When Ag at the Σ13 (510) symmetric tilt grain boundary about [001] in bcc Mo (one solute atom per 0.76 nm²) is calculated with DFT (r2SCAN) (remark: not checked against measurements), the surface segregation energy from a substitutional site in bulk Mo, solute at its most stable site on either fracture surface (negative if bound) is -2.73 eV.